Computed values

## LaCo2Ga (#51)
DFT-r2SCAN results
volume per atom: 18 Å^3/atom

## HfZrNbAl (Amm2), (100) surface
DFT-r2SCAN results
surface energy per unit area: 2.0 J/m^2

## SrTeO3 (#12)
DFT-HSE06 results
magnetization M: 0.0 μ_B/atom

## MoCu3Ga3 (#146)
DFT-r2SCAN results
formation energy: 0.1 eV/atom

## YWMoO6 (#149)
DFT-r2SCAN results
volume per atom: 13 Å^3/atom

## HgTiO3 (R-3), (0001) surface
DFT-r2SCAN results
surface energy per unit area: 0.5 J/m^2

## GaSiTe (R-3m)
DFT-HSE06 results
calculated direct band gap: 1.52 eV

## Lu2WO6 (P2/c)
r2SCANh results
magnetization M: 0.0 μ_B/atom

## MgBe2S3 (#9)
r2SCAN+rVV10 results
D_calc: 2.29 g/cm³
energy relative to competing phases: 75 meV per atom
energy of cohesion: 4.45 eV/atom

## Pt5HgZn4 (P4/m)
DFT-r2SCAN results
resistivity ρ at 300 K: 5 μΩ·cm

## Li2Ca8O9 (#164)
DFT-r2SCAN results
magnetization M: 0.0 μ_B/atom

## Lu3PtAu2Sn3 (Imm2)
DFT-r2SCAN results
electrical resistivity due to phonon scattering at 300 K in the direction of highest conductivity, calculated with r²SCAN: 21.61 μΩ·cm
resistivity anisotropy ρ_max/ρ_min (r2SCAN): 1.05
r2SCAN electron-phonon resistivity at 77 K in the Ziman approximation: 4.06 μΩ·cm
temperature coefficient of the phonon-limited resistivity at 300 K in r2SCAN: 0.351 % per K
electron transport lifetime τtr at 300 K (Drude model, r2SCAN): 20.3 fs
ħω_p (r²SCAN): 3.31 eV

## LaSF (#129)
DFT-HSE06 results
lattice thermal conductivity along the most conductive direction at 300 K from the Boltzmann transport equation with HSE06: 4.19 W/mK

## Lu2NiP2 (#194)
DFT-r2SCAN results
modulus of rigidity (G): 67 GPa
elastic modulus: 169 GPa

## NaBi3 (Pm-3m)
r2SCAN+rVV10 results
D_calc: 9.16 g/cm³
energy relative to competing phases: 74 meV per atom
energy of cohesion: 2.31 eV/atom
total density of states (TDOS) at EF: 0.57 per eV per atom

## Sr2Bi2ZnTi3O12 (#8), (001)-oriented surface
DFT-r2SCAN results
remark: may be polar
surface energy per unit area: 1.1 J/m^2

## Hf4ZrN6 (#63)
DFT-r2SCAN results
modulus of rigidity (G): 127 GPa
elastic modulus: 325 GPa

## TaNb5InSb (#99)
DFT-r2SCAN results
volume per atom: 19 Å^3/atom

## Bi2SeS2 (R-3m)
DFT-r2SCAN results
magnetization M: 0.0 μ_B/atom

## Sb3AsO6 (P21), (130) surface
r2SCAN+rVV10 results
remark: may be polar
surface energy per unit area: 0.6 J/m^2

## Li2BaSn2Te4 (#166)
r2SCAN+rVV10 results
volume per atom: 32 Å^3/atom

## Tc4C (#166), (10-11)-oriented surface
DFT-r2SCAN results
surface energy per unit area: 2.5 J/m^2

## HgZnSi2As4 (#7)
HSEsol results
magnetization M: 0.0 μ_B/atom

## AuInAl (#166)
DFT-r2SCAN results
magnetization M: 0.0 μ_B/atom

## LiBe2InTe4 (#82), (110)-oriented surface
r2SCAN+rVV10 results
remark: perhaps lowered by a distortion
surface energy per unit area: 0.7 J/m^2

## SnIBr (#62)
r2SCAN with the gap of HSE06, with independent particles results
Im(ñ) of the film at 248 nm: 2.16
optical constant n of the film at a wavelength of 248 nm: 2.68

## CeSbNTe2 (#166)
DFT-HSE06 results
calculated energy gap: 0.7 eV

## ZrMoC2 (#194)
DFT-r2SCAN results
formation energy: -0.6 eV/atom

## TiSi39C40 (Pm), wavelength: 355, thickness: 2000, diameter: 80, bias: 5, gap: HSE06, bands: semilocal
HSE06, without spin-orbit coupling results
calculated energy gap of the photodiode's absorbing layer: 2.35 eV

## CmVO4 (#14)
r2SCAN+U results
largest site-resolved magnetic moment: 6.50 Bohr magnetons
spontaneous magnetization: 0.00 T
E(lowest non-FM order) − E(FM): -1 meV per magnetic atom

## TaReB4 (P-6m2)
DFT-r2SCAN results
magnetization M: 0.0 μ_B/atom

## Hg2Ni3TeO8 (#166)
r2SCAN+U results
remark: without scattering by spins
lattice thermal conductivity along the a axis at 300 K from the Boltzmann transport equation with r2SCAN+U: 2.48 W/mK
lattice thermal conductivity along the b axis at 300 K (BTE, r2SCAN+U): 2.48 W/mK
lattice thermal conductivity along the c axis at 300 K (BTE, r2SCAN+U): 2.47 W/mK
lattice thermal conductivity along the most conductive direction at 300 K (BTE, r2SCAN+U): 2.48 W/mK
κl,avg (300 K, isotopically pure, BTE, r²SCAN+U): 2.50 W/mK